Q: What does binary-encounter-Bethe (BEB) theory on Hartree-Fock orbitals with an ωB97M-V threshold give for gaseous AlI3 (name: aluminium triiodide) (remark: this method missed its lab check)?
A: The peak total electron-impact ionisation cross-section is 17.9 Å².

Task: estimate the rev-vdW-DF2 result for an adlayer of EtCp on Ir(100) (1.86 nm² surface supercell).
Answer: electron work function at a surface coverage of 2.1 nm⁻² 3.95 eV, Δq_Bader per adsorbate (mean, negative for electron gain) at 2.1 nm⁻² -0.25 e, electron work function at a surface coverage of 2.7 nm⁻² 3.75 eV and Δq_Bader per adsorbate (mean, negative for electron gain) at 2.7 nm⁻² -0.30 e

Task: estimate the rev-vdW-DF2 result for Si2H6 adsorbed on an IrSi(011) slab (axes b < a < c), Si-terminated and precovered with 5.1 F per nm² (1.57 nm² surface supercell) (remark: an adsorbed state may be short-lived; it may split as it lands).
Answer: minimum bond length from adsorbed-species hydrogen to surface iridium 1.92 Å, longest silicon-hydrogen bond length in the adsorbate 1.57 Å and adsorbate Si–Si bond length 2.37 Å

Task: estimate the HSE06 result for interstitial O near the SiO2/Si0.75Ge0.25(001) interface, with the Si0.75Ge0.25 strained to Si (0.8 Å deep in Si0.75Ge0.25 from interface 2, bonded to 2 Si in the 0 charge state and to 2 Si in the -2 state) (remark: one site in one model; one charge is only metastable; its rebonding leaves an atom further out short of a bond; this method missed its lab check).
Answer: (0/-2) charge transition level above the VBM of amorphous SiO2 6.76 eV and E_CBM(a-SiO2) − ε(0/-2) 0.71 eV

Q: What does r²SCAN+rVV10 give for a shorted capacitor of tetragonal (P42/nmc) HfO2 (100) between Ta-ended TaN(111) electrodes (8 cation planes thick, clamped to the polar phase's lattice, pseudocubic indices, fourfold axis in the plane along the polar phase's long axis, rock-salt TaN strained to fit the film, abrupt single-domain model) (remark: the same calculation in HSE06 missed its lab check; an electrode reconstructed)?
A: The average electron Schottky barrier of the top and bottom interfaces is 0.88 eV and the Φ_Bp (mean of top and bottom interfaces) is 4.33 eV.

Task: estimate the r²SCAN on HSE06 geometries result for a B dopant on a Si site neighboring a Hf dopant on a Si site (B(Si)–Hf(Si)) in β-Si3N4 (P63/m, No. 176) (charge 0, spin 1/2, about Cs symmetry, nucleus: N with 3 Si at 1.75 to 1.76 Å, 2.82 Å from the atom with the most spin, mean of 2 alike).
Answer: e²Qq/h (¹⁴N) -1.34 MHz and Voronoi atomic spin population ρ 0.083 electrons

Q: What does HSE06 give for a Ti dopant on a Ga site neighboring a Zn dopant on a Ga site (Ti(Ga)–Zn(Ga)) in monoclinic Ga2O3 (charge +1, spin 1/2, on the Ga site with 4 O at a mean 1.84 Å and the Ga site with 6 O at a mean 2.00 Å, about C1 symmetry, nucleus: O with 3 Ga at 1.87 to 2.01 Å, 2.43 Å from the atom with the most spin)?
A: The smallest-magnitude principal value of the ¹⁷O hyperfine tensor is -10.6 MHz, the principal component of A(¹⁷O) with the second-largest magnitude is -10.7 MHz, the oxygen-17 hyperfine interaction tensor eigenvalue farthest from zero is -121 MHz and the core correction A_1c to the ¹⁷O Fermi-contact hyperfine coupling is 31.5 MHz.

Task: estimate the LAK on r²SCAN geometries result for an O atom (bonded to 3 Ga at 1.84 to 2.02 Å) in non-crystalline In-Ga oxide of metal composition In:Ga = 1:5 (quenched, defect-free, sample ID 7) (remark: such values missed their lab check; a learned potential made the glass).
Answer: ¹⁷O NMR quadrupolar coupling parameter C_Q 4.39 MHz